Q: What does PET-OMat-S (machine-learned potential) give for HfRh2Zn [I4/mmm] (on the lattice of TaRh2Zn) (remark: without LO-TO splitting)?
A: The highest-frequency Γ mode without LO–TO splitting is 197 cm^-1.

Task: estimate the r2SCAN result for LuCuOS [P4/nmm] (at 5 GPa) (remark: without LO-TO splitting).
Answer: highest-frequency Γ mode without LO–TO splitting 602 cm^-1